{"formula": "Br2C2LuOY", "sg": "Cm", "case": "NM calculation", "xc": "r2SCAN+rVV10", "ρ [g/cc]": 5.51, "cohesive energy per atom [eV atom⁻¹]": 5.82}
{"formula": "AlAuHf", "sg": "P6_3mc", "xc": "r2SCAN", "formation energy from the elements [eV atom⁻¹]": -0.6}
{"formula": "AuC4N4Tl", "sg": "C2/m", "case": "gap: own, wavelength: 589, thickness: 500", "xc": "r2SCAN with independent particles and r2SCAN's gap", "IPA optical dielectric constant": 3.26}
{"formula": "CaMgTe2", "sg": "R-3m", "xc": "r2SCAN+rVV10", "formation energy from the elements [eV atom⁻¹]": -1.4}
{"formula": "Cl3LiSn", "sg": "R3c", "xc": "r2SCAN+rVV10", "ρ [g/cc]": 3.17, "cohesive energy per atom [eV atom⁻¹]": 3.37}
{"formula": "IOSc", "sg": "P2_1/c", "xc": "r2SCAN", "formation energy from the elements [eV atom⁻¹]": -2.8}
{"formula": "Li3BaCd2P3", "sg": "R3m", "xc": "HSE06", "calculated lowest direct bandgap [eV]": 1.45}
{"formula": "BaSr2Cu6Al3", "sg": "P-3m1", "xc": "r2SCAN", "formation energy from the elements [eV atom⁻¹]": -0.3}